Computed values

r2SCAN+rVV10 with HSE06 band edges predicts that ZnPS3 on PbI2 (remark: this method failed a lab check: barrier for holes) has a hole barrier from the lower sheet into the upper of -0.001 eV.